Simulation summary

Calculations on the Ga(Al)–Cu(i) complex in corundum (Al2O3) (spin-1/2 center with charge 0 and roughly C3 symmetry) with PBEsol on HSE06 geometries (remark: this charge is never the stable one) yield a net unpaired spin on all aluminum atoms combined of 0.04 electrons, a net unpaired spin on all copper atoms combined of 0.16 electrons, a net unpaired spin on all gallium atoms combined of 0.29 electrons and a net unpaired spin on all oxygen atoms combined of 0.52 electrons. With r²SCAN on HSE06 geometries, we obtain for the Na(Al) defect in AlN (net charge 0, S = 1 spin state, roughly Cs-symmetric) a net unpaired spin on all aluminum atoms combined of -0.01 electrons, a net unpaired spin on all nitrogen atoms combined of 1.95 electrons and a net unpaired spin on all sodium atoms combined of 0.05 electrons.